LAK ΔSCF on r2SCAN geometries run on a-InGaZnO4 cooled at a rate of 270 × 10¹² K/s, In atom (neighbours O at 2.16, 2.20, 2.21, 2.28 and 2.47 Å; H at 1.73 Å; nearest metal Zn at 2.81 Å; 1.73 Å from the defect) at an O vacancy holding two H (charge 0; as two H on metals; the missing O was bonded to 1 In, 1 Ga and 2 Zn; nearest metals Ga at 1.9 Å, Zn at 2.1 Å, Zn at 3.1 Å, In at 3.3 Å and In at 3.4 Å) (remark: not checked against measurements; a learned potential made the glass; includes a lasting rearrangement of the glass) finished: In 3d BE shift vs. mean In BE of the defect-free film = -0.11 eV